Simulation summary

bare TiN(100), reaction [C2H5O]* + Hf(NMe2)4 → NMe2* + [C2H5O]Hf(NMe2)3 (Hf(NMe2)4 = tetrakis(dimethylamido)hafnium) at a full inhibitor layer of ethanol (bound by EtOH → C2H5O* + ½ H2; 6.7 per nm²), less one molecule per cell,, 1.78 nm² cell; r2SCAN+rVV10; Bader partial charge on the reacting Ti atom in the transition-state structure 1.99 e; Bader partial charge on the reacting O atom in the transition-state structure -1.22 e; Bader partial charge on the reacting Hf atom in the transition-state structure 2.47 e; Bader partial charge on the reacting N atom in the transition-state structure -1.18 e
fluorine-covered rutile TiO$_2$(110) slab with 5.2 atop and 5.2 bridge-site F atoms per nm², etch step *TiF2 + HF(g) → *TiF2-F + H (on 1 O) (HF splitting its H-F bond), initial-state bond distances from one Ti at the site: 1.86, 1.90, 1.90 and 2.02 Å to O, 1.97 and 1.97 Å to F, surface cell of 1.15 nm²; r2SCAN+rVV10 (remark: sensitive to the slab's thickness; the surface is metastable, as it has a lower form); net Bader charge on the reacting Ti atom at the saddle point 2.41 e; net Bader charge on the reacting O atom at the saddle point -1.27 e; net Bader charge on the reacting F atom at the saddle point -0.65 e; net Bader charge on the reacting H atom at the saddle point 0.67 e